Simulation summary

Ti5GeSi2 [No. 140]
functional: r²SCAN
net spin moment: 0.00 Bohr magnetons per atom

ScCeRb2S4 [No. 10]
functional: r2SCAN+rVV10
net spin moment: 0.12 Bohr magnetons per atom